DFT results

Q: What does DFT-PBE give for LiNaNbO6Ta in C2, monoclinic (-2% isotropic strain within the (100) plane)?
A: The a-axis lattice constant is 5.228 Å, the length of lattice vector b is 9.548 Å, the lattice constant c is 5.266 Å, the crystallographic density D_x is 5.121 g/cm^3, the average nearest-neighbor distance ⟨d_NN⟩ is 2.002 Å and the smallest first-neighbour distance of sodium is 2.287 Å.

Task: estimate the DFT-r2SCAN result for a sheet of W2SSe3 (+3% uniaxial strain in its plane, at right angles to a shortest lattice vector).
Answer: a-axis lattice constant 3.263 Å, length of lattice vector b 5.851 Å, average nearest-neighbor distance ⟨d_NN⟩ 2.478 Å, vertical height h between the lowest and highest atoms 3.351 Å, smallest first-neighbour distance of sulfur 2.416 Å and longest S–neighbour distance in the first coordination sphere 2.432 Å

Task: estimate the DFT-r2SCAN result for Mo3TaW4 in Cmmm, orthorhombic (uniaxial strain ε = -1% along [010]).
Answer: a-axis lattice constant 3.189 Å, length of lattice vector b 4.469 Å, lattice constant c 18.00 Å, crystallographic density D_x 15.59 g/cm^3, average nearest-neighbor distance ⟨d_NN⟩ 2.740 Å and smallest first-neighbour distance of molybdenum 2.735 Å

Q: What does r²SCAN+rVV10 give for Ga3N2Sb in P3m1 (+0.75% biaxial strain in the (0001) plane)?
A: The a-axis lattice constant is 3.182 Å, the lattice constant c is 11.39 Å, the crystallographic density D_x is 5.967 g/cm^3, the average nearest-neighbor distance ⟨d_NN⟩ is 2.080 Å, the smallest first-neighbour distance of nitrogen is 1.945 Å and the longest N–neighbour distance in the first coordination sphere is 1.988 Å.

Task: estimate the DFT-PBE result for BiMn2Sb in Amm2, orthorhombic.
Answer: a-axis lattice constant 4.150 Å, length of lattice vector b 3.816 Å and lattice constant c 10.34 Å

Q: What does DFT-r2SCAN give for TiTaSiGe in Pmmm (+1% biaxial strain in the (001) plane)?
A: The a-axis lattice constant is 3.635 Å, the length of lattice vector b is 4.694 Å, the lattice constant c is 7.449 Å, the crystallographic density D_x is 8.610 g/cm^3, the average nearest-neighbor distance ⟨d_NN⟩ is 2.588 Å and the smallest first-neighbour distance of tantalum is 2.629 Å.

Q: What does DFT-PBEsol give for ordered Ge1.5Si1.5N4 in C2, monoclinic (+4.5% isotropic strain within the (100) plane)?
A: The a-axis lattice constant is 9.363 Å, the length of lattice vector b is 6.939 Å, the lattice constant c is 6.875 Å, the crystallographic density D_x is 4.535 g/cm^3, the average nearest-neighbor distance ⟨d_NN⟩ is 1.787 Å and the smallest first-neighbour distance of germanium is 1.859 Å.

Task: estimate the DFT-PBE result for Ge4NiPdPt2 in Pm, monoclinic (at a pressure of 1.5 GPa).
Answer: a-axis lattice constant 5.672 Å, length of lattice vector b 3.646 Å, lattice constant c 6.133 Å, crystallographic density D_x 11.07 g/cm^3, average nearest-neighbor distance ⟨d_NN⟩ 2.462 Å and smallest first-neighbour distance of germanium 2.432 Å